Computed values

MgGeN2 [P-4m2] / r2SCAN+rVV10 / theoretical density: 4.49 g/cm3 / formation energy ΔE$_{cp}$ relative to the most competing phases: 89 meV/atom / energy of cohesion: 4.57 eV atom⁻¹; vs measured: MgGeN2 (Pna21): density = 4.41 g/cm³ (X-ray density, X-ray powder diffraction)
ZnSiSe$_3$ [#122] / r2SCAN+rVV10 / E$_f$: -0.6 eV atom⁻¹
Rb$_2$LiSb [#194] / HSE06+D3 / E$_f$: -0.5 eV atom⁻¹
magnesium hydride [#205] / HSEsol / theoretical band-gap energy: 3.5 eV
Ta$_6$O (010) surface [#12] / r²SCAN / work function: 3.6 eV
Ni$_3$Be$_2$Si$_2$ (0001) surface [#166], spin-restricted / r²SCAN / surface formation energy: 1.8 J/m²
Ta$_4$InSnB$_4$ [#187] / r²SCAN / G: 115 GPa / Young modulus: 289 GPa
CaSiTeO$_6$ [#149] / HSE06 / E$_f$: -2.2 eV atom⁻¹
Ba$_4$Cu$_2$Sc$_2$O$_9$ [#69] / Boltzmann equation in r2SCAN+U / coherence fraction κ$_C$/κ$_L$ at 300 K (r2SCAN+U, BTE): 14.27 % / average phonon linewidth-to-frequency ratio at 300 K from the Boltzmann transport equation with r2SCAN+U: 3.79 %
K$_2$LiVO$_4$ [#4] / r²SCAN / bulk modulus: 39 GPa
3R-cuprous aluminate, temperature: 300 / r²SCAN / highest principal lattice thermal conductivity (LTC) at 300 K from an r2SCAN phonon BTE calculation: 76.51 W/mK / κ$_L$ (avg., isotopically pure, 300 K, r2SCAN-BTE): 63.93 W/mK / 4-phonon to total scattering rate ratio for heat-carrying modes (phonon BTE, r2SCAN, 300 K): 8.5 % / cutoff MFP giving half of the total lattice thermal conductivity at 300 K by the BTE with the r2SCAN meta-GGA: 84.7 nm / lattice thermal conductivity along [001] at 300 K obtained by solving the BTE with r2SCAN force constants: 76.51 W/mK; vs measured: thermal conductivity = 3.5 W/(m K) (delafossite, 298 K)
double perovskite barium nickel tungstate / r2SCAN+U / largest atomic magnetic moment: 1.73 μ_B / magnetization: 0.00 T / energy of the lowest non-ferromagnetic order relative to the ferromagnetic state: -12 meV per magnetic atom; vs measured: ordered moment = 2.3 μB (perovskite, for Ni, neutron diffraction)
BiGaO$_2$ [#166] / r²SCAN / width of the hyperbolic energy window: 1.01 eV / CIE 1976 a,b chroma: 16 / CIE L*: 74 / a* value: 15 / b* (yellowness/blueness): -3 / lowest plasma energy ħω_p over all polarisations: 2.86 eV
AlNOF4 [P21] / r2SCAN+rVV10 / theoretical density: 2.85 g/cm3 / formation energy ΔE$_{cp}$ relative to the most competing phases: -18 meV/atom / energy of cohesion: 4.60 eV atom⁻¹
Li2La2Pr4Ga [I4/mmm] / r²SCAN / bulk modulus: 28 GPa
YCuZn$_2$Te$_4$ [#160] / an optimally tuned hybrid with spin-orbit coupling / theoretical band-gap energy: 1.1 eV
indium bismuthide [#123] / r²SCAN / G: 9 GPa / Young modulus: 25 GPa
Ba4PdAs2 [I-42d] / r2SCAN+rVV10 / G: 18 GPa / Young modulus: 46 GPa
CaPrMgFeO$_6$ (11-1) surface [#4] / r²SCAN (remark: may be polar) / surface formation energy: 1.6 J/m²
LiMgCuGa [#216] / r²SCAN / G: 18 GPa / Young modulus: 48 GPa
Pt$_2$B (120) surface [#58] / r²SCAN / work function: 5.4 eV
LuHf$_2$Be$_2$Ge$_2$ [#71] / r²SCAN / bulk modulus: 125 GPa
CaNd$_3$Te$_4$ [#65] / r²SCAN / lowest plasma energy ħω_p over all polarisations: 3.96 eV / E$_p$,mid/E$_p$,max of the three principal plasma energies: 0.88 / solar absorptivity of a planar surface: 52 % / daylight transmittance at a film thickness of 200 nm: 8 % / localised surface plasmon Q factor (−ε$_1$/ε$_2$) for 555 nm light: 0.00 / R(555 nm): 9 %
CaCu2Sn2Te4 [I-4m2] / HSE06 / theoretical E$_g$^dir: 0.28 eV